compound  symmetry  case  functional  remark  result
Ta2N  P63/mmc  -  r2SCAN+rVV10  -  cell volume per atom 13.3 Å3/atom
Be₂Mg₂STe₃  P-4m2  -  DFT-r2SCAN  -  CBM effective mass 0.35 m_0
LaLuCo₂Si₂  Imma  uniaxially strained by +2.4% along [100], zero transverse strain  PET-OMat-S (machine-learned potential)  doubtful: it relaxed to a cell whose proportions differ from the given one's by over 8%  minimum optical phonon frequency ω_min at the Γ point (imaginary modes negative) 81.62 cm⁻¹
Zn3Ga5  R-3m  -  DFT-r2SCAN  -  cell volume per atom 16.7 Å3/atom
Ba4SrTe5  I4/mmm  -  rev-vdW-DF2  without LO-TO splitting  highest Γ-point phonon frequency 132 cm⁻¹
Ta₃Ti₂CN₄  P-6m2  at the lattice parameters of Ta₃V₂CN₄  vdW-DF2  -  net spin moment 0.00 Bohr magnetons per atom
SbSeCl  P3m1  -  AFQMC  -  cohesive energy of the solid 2.816 eV atom⁻¹
Mg₂C  Fm-3m  +1.5% equibiaxial strain in (001)  SevenNet-0+D3(BJ) (machine-learned potential)  -  strain energy per atom 5.780 meV atom⁻¹; direction-averaged in-plane stress σip (positive for tension) 4.673 GPa
Al2NP  Pmc21  -  DFT-r2SCAN  -  a-axis lattice constant 3.467 angstrom; lattice parameter b 6.041 angstrom; lattice parameter c 5.618 angstrom; calculated density 2.793 g/cm³; avg. NN distance rNN 2.025 angstrom; min. N–1NN distance 1.910 angstrom
GdNi₄Sn  Cmmm  -  DFT-r2SCAN  -  minimum optical phonon frequency ω_min at the Γ point (imaginary modes negative) 84.01 cm⁻¹
PbZn₄SSe₄  R3m  -  DFT-r2SCAN  -  calculated density 5.515 g/cm³; avg. NN distance rNN 2.470 angstrom; a-axis lattice constant 4.004 angstrom; lattice parameter c 53.14 angstrom; mean Pb-site bond distance (CN = 4) 2.930 angstrom
Mo₂N  P6₃/mmc  -  PBEsol+DMFT  -  maximum dynamically screened moment of a d shell in the paramagnetic state 0.075 Bohr magnetons; instantaneous d-shell moment (maximum over sites) 1.730 Bohr magnetons; mass enhancement factor 1.135
ordered BaSe₀.₈Te₀.₂  I4/m  -  WC  doubtful: it includes the strain energy of another functional's geometry  formation enthalpy -1.99 eV atom⁻¹
Sn₂HfS₂Se₄  P3m1  -  r2SCAN+D3(BJ)  doubtful: two programs disagree under rVV10  harmonic mean of the directional hole effective masses 0.609 m_0
In₃Al₂P₄As  R3m  -  DFT-HSE06  -  CBM effective mass 0.12 m_0
GaAl₃AsSb₃  P3m1  uniaxial strain ε = +1.2% along [0001]  r2SCAN+SOC  -  calculated VBM–CBM gap 0.00 eV